o-P2O5
functional: HSE06 hybrid DFT
calculated smallest direct gap: 7.63 eV
calculated band gap including spin-orbit coupling: 7.63 eV
experiment: P2O5 (amorphous): optical gap = 8.6 eV (UV absorption edge)

I6 K1 Mn1 Sb1 in P312
functional: r2SCAN+U+rVV10
average Bader volume of K: 22.6 Å^3
average Bader volume of Mn: 13.7 Å^3
average Bader volume of Sb: 23.1 Å^3
average Bader volume of I: 51.3 Å^3

Ba1 Rh2 Sn2 in I4/mmm
functional: r2SCAN meta-GGA
d_NN(Rh–Sn): 2.61 Å
d_NN(Ba–Sn): 3.59 Å

Sb2 Zn1 Zr1 in P4/mmm
functional: r2SCAN meta-GGA
unscreened free-carrier plasma energy ħω_p: 5.31 eV
smallest principal Drude plasma energy ħω_p: 4.85 eV
first (lowest) plasmon energy: 16.15 eV
negative of the ratio of the real to the imaginary part of the permittivity at 633 nm: 0.16
solar absorptance at zero transmittance: 37 %
VLT (10 nm film): 18 %